DFT results

Crystal & Space group & System & Method & Remark & Result \\
\hline
GeSiO$_{4}$ & Pmn2$_{1}$ & +1.5% shear deformation between [001] and [100] & HSE06@PBE & - & calculated E$_{gap}$ 4.87 eV \\
titanium palladium silicide (Ti$_{7}$PdSi$_{8}$) & Pm & - & MACE-MPA-0 (machine-learned potential) & - & lowest zone-center optical phonon frequency (negative if imaginary) 61.55 cm⁻¹ \\
lithium zinc fluoride (LiZnF$_{3}$) & Pnma & - & DFT-LDA & - & average volume per atom 9.7 Å^3/atom \\
Al2NP & P3m1 & +1.5% biaxial strain in the (0001) plane & DFT (PBE) & - & a 3.545 Å; c-axis lattice parameter 5.757 Å; D$_{calc}$ 2.622 g/cm³; avg. NN distance r$_{NN}$ 2.050 Å; shortest N–X distance (X in the first shell) 1.912 Å; longest N bond length in the first coordination shell 2.100 Å \\
scandium gallium nitride (ScGaN$_{2}$) & P4/mmm & +1% equibiaxial strain in (100) & PET-OMAD-S (machine-learned potential) & - & E$_{strained}$ − E$_{unstrained}$ 3.245 meV/atom; average in-plane stress (σ$_{xx}$ + σ$_{yy}$)/2 (tensile > 0) 4.960 GPa \\
Sn$_{2}$TeS$_{2}$Se & - & ultrathin sheet & DFT (PBEsol) & doubtful & work function φ 5.30 eV \\
VSnSe4 & P-3m1 & +0.75% uniaxial strain along [11-20] & DFT-LDA & - & magnetization M 0.19 μB/atom \\
LaGdW2N6 & Amm2 & - & PBE+U & - & enthalpy of formation -1.20 eV/atom \\
intermetallic Ti$_{3}$Nb$_{2}$Al$_{3}$ & P6$_{3}$/mcm & +0.75% equibiaxial strain in (10$\bar{1}$0) & PET-MAD-S 1.6 (machine-learned potential) & - & average volume per atom 17.6 Å^3/atom \\
Au$_{3}$TaSe$_{2}$Te$_{2}$ & Cmm2 & - & DFT (PBEsol) & - & lowest zone-center optical phonon frequency (negative if imaginary) 34.90 cm⁻¹ \\
CdSn2Zn3O6 & Pmm2 & - & LAK & doubtful: it includes the strain energy of another functional's geometry & enthalpy of formation -1.35 eV/atom \\
strontium manganese copper oxide (Sr$_{2}$Mn$_{3}$CuO$_{6}$) & Fmmm & - & PBE+U & - & enthalpy of formation -1.96 eV/atom \\